DFT results

Mg₂LaTaO₆ [R-3], +3% uniaxial strain along [11-20], other dimensions held | DFT-PBEsol | energy relative to the unstrained cell 9.013 meV/atom | uniaxial stress, positive in tension 7.706 GPa